When the (001) surface of Nb2CN in Pmmn (6.3 Å film) is calculated with DFT-r2SCAN (remark: doubtful: it includes the strain energy of another functional's geometry), the E_surf is 1.88 J/m².
We ran DFT-PBEsol on the Ti2GeSi3(100) surface in C2, monoclinic (6.3 Å film) and found that its E_surf is 1.97 J/m².
When the hexagonal close-packed Ru(0001) surface (4.3 Å film) is calculated with DFT (LDA) (remark: doubtful: it includes the strain energy of another functional's geometry), the E_surf is 3.23 J/m².
We ran DFT-PBEsol on the NiCu(110) surface in P4/nmm, tetragonal (7.0 Å film) and found that its E_surf is 2.23 J/m².